Simulation summary

SevenNet-0 (machine-learned potential) predicts that Al₅N₃As₂ (C2, no. 5) has a shear modulus (VRH average) of 44.41 GPa, a Young's modulus (Voigt–Reuss–Hill average) of 117.6 GPa, an isotropic Poisson ratio (VRH) of 0.324, an empirical Vickers hardness estimate of 6.706 GPa, a longitudinal wave velocity of the polycrystalline aggregate of 6.758 km/s and a vt (polycrystal) of 3.448 km/s.
PBEsol gives SbGaO₃ (Cm, no. 8) a shear modulus (VRH average) of 41.06 GPa, a Young's modulus (Voigt–Reuss–Hill average) of 105.4 GPa, a 50th-percentile optical transition energy of 6.469 eV, an isotropic Poisson ratio (VRH) of 0.283 and a longitudinal wave velocity of the polycrystalline aggregate of 4.695 km/s.
PBEsol gives Sr3In2O5Se (P4/mmm) a shear modulus (VRH average) of 26.34 GPa, a Young's modulus (Voigt–Reuss–Hill average) of 71.59 GPa, a second-order elastic constant C11 of 150.2 GPa, a second-order elastic constant C12 of 113.9 GPa and a second-order elastic constant C13 of 49.09 GPa.
PET-OMat-S (machine-learned potential) predicts that Ag₃AuSb₄Te₄ (P1̄, no. 2) (P1̄ ordering, 50% unlike pairs) has a shear modulus (VRH average) of 13.23 GPa, a Young's modulus (Voigt–Reuss–Hill average) of 34.18 GPa, a highest Gamma-point phonon wavenumber of the calculated cell of 166.6 1/cm, a relative energy E_rel (reference: Cm ordering) of 0.181 meV/atom, an isotropic Poisson ratio (VRH) of 0.292 and a longitudinal wave velocity of the polycrystalline aggregate of 2.505 km/s.
SevenNet-0 (machine-learned potential) predicts that BaHTeI (P63mc) has a shear modulus (VRH average) of 3.71 GPa, a Young's modulus (Voigt–Reuss–Hill average) of 9.99 GPa, a second-order elastic constant C11 of 23.20 GPa, a second-order elastic constant C12 of 17.23 GPa, a second-order elastic constant C13 of 8.07 GPa and a second-order elastic constant C33 of 8.07 GPa.
PET-OMat-S (machine-learned potential) predicts that BeCu₂GeS₄ (I4̄, no. 82) has a shear modulus (VRH average) of 40.97 GPa, a Young's modulus (Voigt–Reuss–Hill average) of 105.2 GPa, a second-order elastic constant C11 of 117.5 GPa, a second-order elastic constant C12 of 64.73 GPa, a second-order elastic constant C13 of 62.88 GPa and a second-order elastic constant C33 of 112.9 GPa.
MACE-MPA-0 (machine-learned potential) predicts that GdLaO₃ (P6₃/mmc, no. 194) has a shear modulus (VRH average) of 38.03 GPa, a Young's modulus (Voigt–Reuss–Hill average) of 102.6 GPa, a second-order elastic constant C11 of 190.2 GPa, a second-order elastic constant C12 of 133.5 GPa, a second-order elastic constant C13 of 67.26 GPa and a second-order elastic constant C33 of 143.8 GPa.
GFN1-xTB (tight binding) gives HfSi₃C₄ (Amm2, no. 38) a shear modulus (VRH average) of 75.43 GPa, a Young's modulus (Voigt–Reuss–Hill average) of 196.7 GPa, an isotropic Poisson ratio (VRH) of 0.304, a longitudinal wave velocity of the polycrystalline aggregate of 7.193 km/s and a vt (polycrystal) of 3.817 km/s.
PBEsol gives CaCu (P63/mmc) a shear modulus (VRH average) of 13.71 GPa, a Young's modulus (Voigt–Reuss–Hill average) of 35.90 GPa, a second-order elastic constant C11 of 70.32 GPa, a second-order elastic constant C12 of 35.77 GPa, a second-order elastic constant C13 of 16.43 GPa and a second-order elastic constant C33 of 33.36 GPa.
PET-OMat-S (machine-learned potential) predicts that Li₂Lu₂Pd₂PbSi (R3m, no. 160) has a shear modulus (VRH average) of 36.74 GPa, a Young's modulus (Voigt–Reuss–Hill average) of 96.52 GPa, a second-order elastic constant C11 of 148.8 GPa, a second-order elastic constant C12 of 64.01 GPa, a second-order elastic constant C13 of 46.44 GPa and a second-order elastic constant C33 of 164.7 GPa.
PET-OMat-S (machine-learned potential) gives Rh₄Ni (R3̄m, no. 166) a shear modulus (VRH average) of 129.2 GPa, a Young's modulus (Voigt–Reuss–Hill average) of 326.9 GPa, a second-order elastic constant C11 of 430.9 GPa, a second-order elastic constant C12 of 147.6 GPa, a second-order elastic constant C13 of 128.5 GPa and a second-order elastic constant C33 of 420.3 GPa.
PBEsol gives Sr₃NiO₄ (Pm3̄m, no. 221) (remark: not the ground state) a shear modulus (VRH average) of 54.49 GPa, a Young's modulus (Voigt–Reuss–Hill average) of 138.8 GPa, a second-order elastic constant C11 of 189.1 GPa, a second-order elastic constant C12 of 58.33 GPa, a second-order elastic constant C44 of 48.23 GPa and a maximum site-projected spin moment of 1.518 μB.